(Na, Nb) co-substituted perovskite SrTiO₃ (2 Na on Sr sites and 2 Nb on Ti sites per 8 formula units) (single stress-free SQS cell, P1) was studied in r2SCAN+rVV10 (remark: not checked against measurements; functionals give different space groups), where its mean bond length of Nb equals 1.973 Å, its shortest bond of Nb equals 1.938 Å, its effective coordination number of Nb equals 5.9, its largest displacement of Nb from its ideal site equals 0.07 Å and its largest displacement of O from its ideal site equals 0.41 Å.